Q: What does r2SCAN meta-GGA give for CsCl-type YMg?
A: The D_calc is 3.39 g/cm³, the E_hull (compound itself excluded from the hull) is -25 meV atom⁻¹, the cohesive energy (E_coh) is 3.03 eV atom⁻¹ and the DOS(EF) is 1.20 per eV per atom.

Task: estimate the r2SCAN meta-GGA result for Cs3SbO4 (Pmmn).
Answer: D_calc 4.75 g/cm³, E_hull (compound itself excluded from the hull) 7 meV atom⁻¹ and cohesive energy (E_coh) 3.70 eV atom⁻¹

Task: estimate the r2SCAN meta-GGA result for SmPdAg2 (P4/mmm).
Answer: D_calc 9.75 g/cm³, E_hull (compound itself excluded from the hull) 166 meV atom⁻¹ and DOS(EF) 0.46 per eV per atom

Q: What does r2SCAN+rVV10 give for BiHgO2Cl (No. 11)?
A: The D_calc is 8.25 g/cm³, the E_hull (compound itself excluded from the hull) is 34 meV atom⁻¹ and the cohesive energy (E_coh) is 3.11 eV atom⁻¹.